DFT results

α-AlF3(01-12) with one added AlF3 unit, ligand transfer F* + NbCl5 → Cl* + NbFCl4, which hands Cl to the added Al atom (originally bonded to 5 F), 1.92 nm² cell by transition-state theory on ωB97M-V//r²SCAN+rVV10 (remark: r2SCAN+rVV10 missed its lab check on barriers; a higher saddle may lie on the way; a lower path may exist; the barrier may be largely the molecule's release from another site; the products lie above the transition state) -> log10 of the kinetic constant in s⁻¹ for the adsorbed molecule passing over the barrier at 150 °C -5.4, log10 of the kinetic constant in s⁻¹ for the adsorbed molecule passing over the barrier at 250 °C -1.9, log10 of the kinetic constant in s⁻¹ for the adsorbed molecule passing over the barrier at 350 °C 0.5
a 6-atom Bi cluster on W(110), lowest form found, unreacted with the surface by PBEsol (remark: the same calculation in r2SCAN+rVV10 missed its lab check) -> cluster binding energy per atom vs. separated adatoms on the surface (positive = bound) -0.01 eV, adatom detachment energy (one atom, final state an isolated adatom) 0.22 eV, per-atom atomization energy of the supported cluster, to free atoms and the bare surface 4.64 eV, ΔE of fission into supported clusters of size 3 and 3 0.37 eV